- K2Mn3F12 (space group R3m): r2SCAN+U formation energy from the elements -2.73 eV/atom
- Ba2AuAs (space group Fm-3m): DFT-r2SCAN net spin moment 0.00 μB/atom